DFT results

Ca₂ZrIr₃ (P6₃/mmc) | r2SCAN | ⟨q_Bader⟩(Ca): 1.33 e | ⟨q_Bader⟩(Zr): 1.48 e | ⟨q_Bader⟩(Ir): -1.38 e